| crystal | symmetry | system | expt. | theory | remark | result |
|---|---|---|---|---|---|---|
| BaBi2O6(10-11) | P-31m, #162 | 3.7 Å thick layer | - | HSE06 | - | surface formation energy 0.66 J/m² |
| SrMgAgAl2 | Imm2 | (010) surface, 4.5 Å film | - | PBEsol | - | E_vac − E_F 3.11 eV |
| PdNiAuIn2 | P3m1, #156 | Pd_In (q = 0) center (next to 3 Au and 6 Pd), calculated in a cell of 30 atoms | - | r2SCAN+rVV10 | - | DOS within ~0.4 eV of E_F 0.466 states/eV per atom |
| SiBiTe3 | P-31m, #162 | - | - | vdW-DF-C09 | - | volume per atom 32.8 Å^3/atom |
| Sr2In2O5(100) | C2/m, #12 | 9.6 Å thick layer | - | PBEsol | - | surface formation energy 0.62 J/m² |
| Mg2NiS4 | Imma | - | - | r2SCAN | - | a-axis lattice constant 7.055 Å; b-axis length 7.210 Å; c-axis lattice parameter 10.39 Å; theoretical density 2.961 g/cm³; ⟨d_NN⟩ 2.347 Å; mean separation ⟨d⟩ between nickel and its 6 closest neighbors 2.334 Å |
| Co3PtPd | R3m, #160 | - | - | r2SCAN | - | DOS within ~0.2 eV of E_F 0.799 states/eV per atom; spin polarization P close to the Fermi level -64.40 %; shear modulus (VRH average) 91.89 GPa; Hill-averaged Young's modulus 241.6 GPa; c11 382.1 GPa; c12 150.6 GPa |
| Sn2Bi3InSe8 | C2/m, #12 | - | - | HSE06 | - | theoretical largest spacing between adjacent energy levels near the Fermi level 0.737 eV; theoretical highest occupied to lowest unoccupied eigenvalue gap 0.737 eV |
| NiGa5 | I4/mcm, #140 | Cu_Ni center, 1 out of 4 | - | HISS | doubtful | DOS within ~0.4 eV of E_F 0.177 states/eV per atom |
| strontium titanate (SrTiO3) | R-3, #148 | - | SrTiO3 (perovskite): band gap = 3.2 eV (indirect, approximate) | HSE06 | - | theoretical band gap 5.43 eV |
| Hf2CBi(11-20) | P63/mmc, #194 | 5.1 Å thick layer | - | r2SCAN+SOC | - | DOS within ~0.2 eV of E_F 0.552 states/eV per atom |
| Ga3NPSb(100) | Imm2, #44 | 7.3 Å thick layer | - | HSE06 | doubtful: it includes the strain energy of another functional's geometry | surface formation energy 0.40 J/m² |
| InNiBi(110) | F-43m, #216 | 11.2 Å thick layer | - | PBEsol | - | surface formation energy 0.68 J/m² |
| Sn2HgBi2 | P4/mbm, #127 | - | - | MACE-MPA-0 (machine-learned potential) | doubtful: it relaxed to a cell whose proportions differ from the given one's by over 8% | volume per atom 31.4 Å^3/atom |
| Mg2AgGaSeS3 | Cm, #8 | - | - | PBEsol | - | absorption edge at α = 10 μm⁻¹ 2.916 eV; optical reflectivity at a wavelength of 589 nm 22.16 %; refractive index n (λ = 589 nm) 2.772; absorption index k at 589 nm 0.134; refractive index n (λ = 193 nm) 2.489; absorption index k at 193 nm 1.792 |
| La2Pd3RuGe4 | P-4m2, #115 | V_La (q = 0) center, 30-atom supercell, referenced to the pure elements | - | r2SCAN+SOC | doubtful: it includes the strain energy of another functional's geometry | ΔE_f 4.43 eV |
| Hf3B2Bi | P63/mmc, #194 | V_B (q = 0) center, 36-atom supercell, referenced to the pure elements | - | PBEsol | - | ΔE_f 1.52 eV |
| Ti4FeRu3Al8 | P-43m, #215 | - | - | SCAN | doubtful: it includes the strain energy of another functional's geometry | formation enthalpy -0.59 eV atom⁻¹ |
| SrCa3Zn | Cm | (010) surface, 4.1 Å film | - | PBEsol | doubtful | DOS within ~0.2 eV of E_F 1.012 states/eV per atom |
| WRh3Al2 | P4/mmm, #123 | - | - | r2SCAN+SOC | - | DOS within ~0.4 eV of E_F 0.359 states/eV per atom |
| L10 VRh | - | W_V center, 1 out of 16 | - | SevenNet-l3i5 (machine-learned potential) | - | substitutional energy 0.34 eV |
| β-tungsten disilicide | - | Ge_Si center, 1 out of 18 | - | PET-MAD-S 1.6 (machine-learned potential) | - | substitutional energy 0.78 eV |
| ThAsS | P4/nmm | (100) surface, 4.0 Å film | - | r2SCAN+SOC | - | E_vac − E_F 4.82 eV |
| Ti7NbN8 | R-3m, #166 | H_N center (site 2 of 4), H doping level: 4.17% | - | HSE06 | doubtful: the cells may differ in a second way, such as a distortion that only some of them made, so their differences needn't come from the stated change | DOS within ~0.4 eV of E_F 0.285 states/eV per atom |